Q: What does WC give for ordered Sc0.75In0.25N (#166) (+2.4% uniaxial strain along [0001], other dimensions held)?
A: The hole effective mass (harmonic mean over directions) is 0.404 m_0.

Task: estimate the GW (G0W0@PBE) result for smithsonite (ZnCO3) (+1.6% biaxial strain in the (0001) plane).
Answer: calculated energy gap 6.2 eV